DFT results

Compound	Symmetry	System	Method	Remark	Result
In₂S₄Zn	-	neutral indium vacancy (4-fold site) in a sheet, 28-atom cell, from the pure elements	r2SCAN+D3(BJ)	doubtful: it includes the strain energy of another functional's geometry	E_f 3.7 eV
GeO₄Si	Pmn2₁	(100) face, 7.0 Å film	DFT (PBEsol)	-	specific surface energy 2.5 J m⁻²